| crystal | space group | theory | result |
|---|---|---|---|
| trigonal Sb4PTe7 | P-3m1, trigonal | r2SCAN+rVV10 | average volume of antimony atoms by Bader partitioning 25.9 Å³; average volume of phosphorus atoms by Bader partitioning 20.8 Å³; average volume of tellurium atoms by Bader partitioning 35.4 Å³ |
| MgAg2Ga | P4/mmm | r2SCAN | average volume of magnesium atoms by Bader partitioning 6.0 Å³; average volume of silver atoms by Bader partitioning 23.2 Å³; average volume of gallium atoms by Bader partitioning 17.3 Å³ |
| orthorhombic RbCoPaS3 | Cmcm, orthorhombic | r2SCAN | average volume of rubidium atoms by Bader partitioning 27.3 Å³; average volume of cobalt atoms by Bader partitioning 13.2 Å³; average volume of protactinium atoms by Bader partitioning 19.1 Å³; average volume of sulfur atoms by Bader partitioning 29.0 Å³ |
| Fr2MoBr6 | Fm-3m | r2SCAN+U+rVV10 | average volume of francium atoms by Bader partitioning 40.3 Å³; average volume of molybdenum atoms by Bader partitioning 13.7 Å³; average volume of bromine atoms by Bader partitioning 36.4 Å³ |